Crystal; Symmetry; System; Functional; Remark; Result
bilayer of a-HfO2 on top of a-Al2O3; -; "O atom (bonded to 3 Hf at 2.04 to 2.36 Å; 4.7 Å from the defect's centre; 3.3 Å into the amorphous HfO2 from the other interface) at an O vacancy (charge 0; 4.1 Å into the amorphous HfO2 from the interface) in a stack"; r2SCAN ΔSCF on HSE06 geometries; "atoms' shifts narrowly missed their lab check; one small model of the interface"; O 1s binding energy shift relative to the average inside the defect-free amorphous HfO2 -0.38 eV
orthorhombic Sb2S3; -; B interstitial; r2SCAN+rVV10 with HSE06 band edges; a lower state may be missing; "ZPL (h⁺ capture at q = +2) 1.14 eV; E_rel (h⁺ capture at q = +2) 0.34 eV; mean phonon energy of the q → q + 1 hole-capture transition with q = +2 21 meV; lower limit of the Huang-Rhys parameter for hole capture at q = +2 16.3; classical hole capture barrier (q = +2) 0.46 eV; luminescence band width at 300 K for capture of a hole by the defect with charge +2 0.32 eV"
H-covered Ge(001)-2×1; -; reaction CH3(g) + H* → CH4(g) (abstraction by a radical) at a surface Sn atom next to Ge, 2.56 nm² cell; HSE06-D3(BJ)//r2SCAN+rVV10 with a ωB97M-V cluster correction; not checked against measurements; "E_rxn (separated products vs. separated reactants) -1.92 eV; E(adsorbed products) − E(separated reactants), before desorption -2.09 eV; energy cost of desorbing the gaseous product from the surface 0.16 eV"
amorphous In-Ga-Zn oxide (In:Ga:Zn = 2:3:1); -; O atom (neighbours Ga at 1.79 Å (which has 4 O), In at 2.08 Å (5 O), In at 2.11 Å (6 O)), defect-free, quenched sample 8; LAK ΔSCF on r2SCAN geometries; "not checked against measurements; a learned potential made the glass"; ΔE_B(O 1s) with respect to the pristine-film O average -0.02 eV
Si2N2O; No. 36; Co on the Si site, charge -1, spin 2, about C1 symmetry, nucleus: Si with 1 O at 1.63 Å and 3 N at 1.68 to 1.74 Å, 2.96 Å from the atom with the most spin; HSE; -; "spin density integrated over the atom's Voronoi cell 0.014 electrons; s-orbital spin population in the atom's PAW sphere 0.001 electrons; integrated p spin density inside the atomic PAW sphere 0.003 electrons; d-projected spin magnetization within the atom's PAW sphere 0.006 electrons"
GaP; -; Ir on the Ga site, most stable geometry for each charge state; DD-r2SCAN; "the spin is unsure; not checked against measurements"; "(+/0) charge transition level above the VBM 0.72 eV; ∂(ε(+1/0) − E_VBM)/∂P -14 meV/GPa; pressure derivative of the (+1/0) level depth below the conduction-band minimum -4 meV/GPa"
C substituting for Si at the coincidence interface of Si-terminated CoSi2(111) with bcc Ta(110); -; solute on the most open Si site, interfacial coverage 1 atom / 1.22 nm², surface cells matched 5:8, rotation 24.7°, Ta strained 0.5% and -1.5%; r²SCAN; "not checked against measurements; an idealized interface, with no sites tried inside the Ta"; energy of the segregated solute minus that of the solute on a substitutional site in bulk CoSi2 -2.09 eV
Si replacing one Sn atom in isolated 1L puckered SnS; -; -; HSE; "the defect holds the carrier little better than the perfect sheet does; the same atoms are lower as another defect; an unsure charge correction; such values missed their lab check"; "(0/2-) charge transition level above the VBM 2.29 eV; (0/2-) charge transition level below the CBM -0.06 eV; (0/-2) charge transition level relative to the vacuum level -2.92 eV"
Ge dangling bond backed by Si_2Ge, with added F, in the interface region of SiO2 on a strain-relaxed Si0.75Ge0.25(001) substrate; -; in the Si0.75Ge0.25, 1.4 Å away from interface 1; HSE; "one site in one model; the site was built around H, so may be tight; a lower structure may be missing; not checked against measurements"; "ΔE(passivation) with F2 molecules as the source or sink of atoms, for ε_F at midgap in Si0.75Ge0.25 (negative values exothermic) -3.69 eV; passivation energy E_pass (HF in, 1/2 H2 out, negative = exothermic) at midgap Fermi level of Si0.75Ge0.25 -0.78 eV"
F/a-Al2O3 at 7.2 F atoms nm⁻²; -; Al atom (bonded to O and 2 C, and to F of the surface) of intact adsorbed AlMe2(OiPr), 0.90 nm⁻² coverage; HSE06 ΔSCF on r2SCAN+rVV10 geometries; "its lab check passed, but had no case like this; one small patch, and a learned potential made the glass; the surface is metastable, as it has a lower form; its calibration, in a metal, may not carry over; a bond of the surface opens"; binding energy E_b of the aluminum 2p3/2 level with respect to the vacuum level of the surface without adsorbates (calibrated to one measured line) 79.85 eV
dissociation of adsorbed CH2C(O)CHC(CH)O into adsorbed CHC(O)CHC(CH)O and H on Ir(100); -; -; RPBE//rev-vdW-DF2; -; forward barrier E_a,fwd, referenced to the adsorbed reactant 0.55 eV
pre-reactive complex for gas-phase ligand exchange between SiHI2CH3 and Al(CH3)3 to form SiI2(CH3)2 and AlH(CH3)2; -; spin multiplicity 1; ωB97X-D3(BJ); -; "r(Al–H) for the bond made in the reaction 3.50 angstrom; Al-H Mayer bond order (bond formed by the reaction) 0.00"
gas-phase silylation MoHCp(CO)3 + SiH4 → MoH(SiH3)(CO)3 + CpH; -; -; PW6B95-D3(BJ)//ωB97X-D3(BJ); "not checked against measurements; the saddle lies below the separated products; a lower saddle may exist"; activation enthalpy at 298 K relative to the separated reactants on the singlet surface 204.2 kJ mol⁻¹
parallel bilayer of CdI2-type ZnCl2 on HfS2 in AbC CaB stacking; -; stacking listed bottom to top, anions in uppercase, layers strained to a common in-plane lattice constant; r2SCAN+rVV10; not checked against measurements; "ΔE_stack vs. AbC AbC 58.73 meV per unit cell; distance from the top atomic plane of the lower layer to the bottom atomic plane of the upper layer 3.636 angstrom; electrostatic potential step Δφ across the slab (vacuum above minus below) 80.7 mV"
monoclinic HfO2; P21/c; Rh on Hf's site, charge 0, spin 1/2, about C1 symmetry, nucleus: O with 1 Rh at 1.96 Å and 2 Hf at 2.07 to 2.09 Å, 1.96 Å from the atom with the most spin; HSE; -; "¹⁷O principal hyperfine coupling constant (smallest in magnitude) 0.24 MHz; intermediate-magnitude principal value of the ¹⁷O hyperfine tensor 6.13 MHz; ¹⁷O principal hyperfine coupling constant (largest in magnitude) -8.41 MHz; core correction A_1c to the ¹⁷O Fermi-contact hyperfine coupling -0.18 MHz"
atomic H adsorbed on Al/Rh-terminated RhAl(110) precovered with 15.8 Rh per nm²; -; 1.01 nm² cell; optB88-vdW//rev-vdW-DF2; the same calculation in rev-vdW-DF2 missed its lab check on clean surfaces; "ΔE_f (vs. H2(g)) -0.57 eV; adsorption energy relative to that on the clean surface (positive = destabilized) -0.14 eV"